First-principles data

With BEEF-vdW, we obtain for SnVTa2Se8 [P3m1] (under uniaxial strain of -3% in the [11-20] direction, other dimensions fixed) a density of states within about 0.4 eV of the Fermi level of 0.475 states/eV per atom, a spin polarisation near the Fermi level of 29.88 % and a largest spin moment on one atom of 1.278 μB.

Calculations on AlCu8 [I4/mmm] with MACE-MPA-0 (machine-learned potential) yield a lowest optical phonon at the zone centre (negative if imaginary) of 130.4 cm⁻¹.

With r²SCAN+D3(BJ), we obtain for C14H9I [Pnma] (at 3 GPa) (remark: without LO-TO splitting) a highest zone-center phonon of 3228 cm-1.

Calculations on C4H5BrClN3 [P-1] (+1.5% (001) biaxial strain) with rVV10 (remark: doubtful) yield an electron effective mass of 3.76 m_e.

With DFT-r2SCAN, we obtain for ordered TaAs0.5P0.5 [Imm2] (Imm2 atomic arrangement with 17% mixed pairs) a theoretical band gap of 0.00 eV.

With v2-sregTM, we obtain for PdPtNi6 [Fm-3m] a magnetic moment of 0.59 μB/atom.

With DFT-r2SCAN, we obtain for Zr6AgAu [Pm-3] a formation energy of -0.20 eV/atom.

With rSCAN, we obtain for Al2SSe2 [I41md] (uniaxial strain ∥ [110]: -3.6%) an electron effective mass of 0.43 m_e.

With SCAN, we obtain for ordered In0.5Ga0.5As [P3m1] a volume of 25.5 Å³/atom.

Calculations on RhNiF6 [P312] with TPSS yield a density of states within about 0.2 eV of the Fermi level of 0.620 states/eV per atom, a spin polarisation near the Fermi level of -72.42 % and a largest spin moment on one atom of 1.762 μB.

Calculations on Pb4HgS5 [I4] with LAK yield a hole mass (harmonic mean over directions) of 0.475 m_e.

With DFT-r2SCAN, we obtain for ScGa2 [P6/mmm] a density of states within about 0.2 eV of the Fermi level of 0.360 states/eV per atom and a mean Fermi velocity of 6.175 10⁵ m/s.

With PET-OMat-S (machine-learned potential), we obtain for Pb3Au2 [P63/mmc] (remark: without LO-TO splitting) a highest zone-center phonon of 105 cm-1.

With DFT-r2SCAN, we obtain for Mo2Zr2WC5 [R3m] (lattice parameters set to WTi2Mo2C5 values) a density of states within about 0.2 eV of the Fermi level of 0.461 states/eV per atom.

With DFT-PBEsol, we obtain for PdScLiGe [P-43m] a theoretical band gap of 0.00 eV.

Calculations on Cu3As2O8 [P-1] (under uniaxial strain of -2.25% in the [100] direction, other dimensions fixed) with PET-OMat-S (machine-learned potential) (remark: not the ground state) yield an energy relative to the unstrained cell of 2.575 meV/atom and a uniaxial stress, positive in tension of -2.851 GPa.

With DFT-PBEsol, we obtain for BaAg2O2 [I41/amd] an electron effective mass of 0.97 m_e.

Calculations on SnCo2Zr2 [P4/mbm] with MACE-MPA-0 (machine-learned potential) yield a volume of 16.9 Å³/atom.

Calculations on Al4Ir2Mn [R-3m] with DFT-r2SCAN yield a magnetic moment of 0.48 μB/atom.

Calculations on HgCuAgGeTe4 [I-4] (uniaxial strain ∥ [110]: +1.6%) with optPBE-vdW yield an energy relative to the unstrained cell of 0.882 meV/atom and a uniaxial stress, positive in tension of 0.589 GPa.

With MACE-MPA-0+D3(BJ) (machine-learned potential), we obtain for Mg6SeS2Te3 [P31m] (+0.5% (0001) biaxial strain) a volume of 28.3 Å³/atom.

Calculations on HfTaO4 [P4/nmm] with SevenNet-0 (machine-learned potential) (remark: without LO-TO splitting) yield a highest zone-center phonon of 602 cm-1.

With PET-OMat-S (machine-learned potential), we obtain for Pt3Cu4 [R3m] (-2% biaxial strain in the (0001) plane) an energy relative to the unstrained cell of 12.72 meV/atom and a mean in-plane stress, positive in tension of -7.880 GPa.

Calculations on Cu3AsSeS3 [Amm2] with vdW-DF2 yield a density of states within about 0.4 eV of the Fermi level of 0.265 states/eV per atom.